Simulation summary

| formula | space group | case | method | remark | result |
|---|---|---|---|---|---|
| Sc3GeB | Pm-3m | - | r2SCAN meta-GGA | - | formation energy per atom -0.6 eV per atom |
| Co$_{5}$B$_{16}$ | Pmma, no. 51 | (001) slab, ISPIN = 1 | r2SCAN meta-GGA | - | work function 5.4 eV |
| AgBiP2Se6 | P312 | - | r²SCAN, static, by perturbation theory | - | powder-averaged static SHG coefficient 61.79 pm/V; largest zero-frequency second-harmonic coefficient d for co-polarized fields 89.54 pm/V |
| Cs2KBiF6 | Fm-3m | (111) surface | r²SCAN+rVV10 | perhaps lowered by a distortion | surface energy 0.4 J/m^2 |